Calculated properties

Within r2SCAN+rVV10, Tl2PbCaSe2Br2 (space group R3m) (superlattice period 2 + 2) is found to have a formation energy per atom of -1.3 eV per atom.

Within PET-OMat-S (machine-learned potential), Al2CrMnV4 (space group Pmmm) (superlattice period 2 + 2) is found to have a formation energy per atom of -0.2 eV per atom.

Within r²SCAN, ReMnNd2Ge2 (space group P-4m2) (superlattice period 1 + 1) (remark: doubtful: the cell isn't fully relaxed) is found to have a formation energy per atom of -0.5 eV per atom.

Pb2Ir3Co3Ca4 (space group R-3m) (superlattice period 1 + 1) was studied in BEEF-vdW (remark: doubtful: it includes the strain energy of another functional's geometry), where its formation energy per atom equals 0.0 eV per atom.

CdMnSe2 (space group P-3m1) (superlattice period 3 + 3) was studied in r²SCAN (remark: not the ground state), where its formation energy per atom equals -0.7 eV per atom.

SnGa4Ca2Ge (space group Cmmm) was studied in HSE06 (remark: doubtful: it includes the strain energy of another functional's geometry), where its formation energy per atom equals -0.3 eV per atom.

CoIr2Mo (space group Ama2) was studied in BEEF-vdW (remark: doubtful: it includes the strain energy of another functional's geometry), where its formation energy per atom equals -0.2 eV per atom.

MgYCuP2 (space group P3m1) was studied in MS-B86bl, where its formation energy per atom equals -0.9 eV per atom.

Al3Ru2 (space group I4/mmm) was studied in LDA (remark: doubtful: it includes the strain energy of another functional's geometry), where its formation energy per atom equals -0.7 eV per atom.

NbZrBa2O6 (space group Pmma) (superlattice period 2 + 2) was studied in MACE-MPA-0 (machine-learned potential), where its formation energy per atom equals -3.1 eV per atom.

CoFeRu4Sc6 (space group Pmmm) (superlattice period 1 + 1) was studied in HSE06 (remark: doubtful: it includes the strain energy of another functional's geometry), where its formation energy per atom equals -0.6 eV per atom.

Within MACE-MPA-0 (machine-learned potential), TaSi (space group Pnma) is found to have a formation energy per atom of -0.4 eV per atom.

GeSe2 (space group P21/c) was studied in vdW-DF-cx (remark: doubtful: it includes the strain energy of another functional's geometry), where its formation energy per atom equals -0.2 eV per atom. As measured, GeSe2 (phase not stated) has a formation enthalpy of -0.322 eV/atom (single crystal, 298.15 K, mean of two discrepant calorimetric methods, uncertainty 12 kJ/mol, fluorine combustion).

Within MACE-MPA-0 (machine-learned potential), TiTaSi2 (space group P21/m) (superlattice period 4 + 4) is found to have a formation energy per atom of -0.6 eV per atom.

Within optB88-vdW, CuAuSn (space group I4/mmm) (remark: doubtful: it includes the strain energy of another functional's geometry) is found to have a formation energy per atom of -0.1 eV per atom.

Within PBEsol, Nb2Hf2C2SeS (space group P-6m2) (superlattice period 1 + 1) is found to have a formation energy per atom of -1.1 eV per atom.

PtTi3 (space group Pm-3m) was studied in vdW-DF-cx (remark: doubtful: it includes the strain energy of another functional's geometry), where its formation energy per atom equals -0.5 eV per atom.

Within r²SCAN, ZrRb2I3Br3 (space group R-3m) (superlattice period 2 + 2) is found to have a formation energy per atom of -1.8 eV per atom.

Within r2SCAN+D3(BJ), GaAlAg2O4 (space group R-3m) (superlattice period 2 + 2) is found to have a formation energy per atom of -1.8 eV per atom.

Within PBEsol, GdTi2Ir2 (space group I4/mmm) is found to have a formation energy per atom of -0.8 eV per atom.

Within PET-OMAD-S (machine-learned potential), GaZnTi4N2 (space group P-3m1) (superlattice period 2 + 2) is found to have a formation energy per atom of -1.3 eV per atom.

Within r²SCAN, YbNiPtAs2 (space group Cmme) (1 + 1 superlattice) (remark: doubtful) is found to have a formation energy per atom of -0.7 eV per atom.

Within rev-vdW-DF2, Ta2MoHfO8 (space group P2/m) (superlattice period 1 + 1) is found to have a formation energy per atom of -2.7 eV per atom.

Within LDA, 2H-AgGaO2 (space group P63/mmc) (remark: doubtful: it includes the strain energy of another functional's geometry) is found to have a formation energy per atom of -1.5 eV per atom.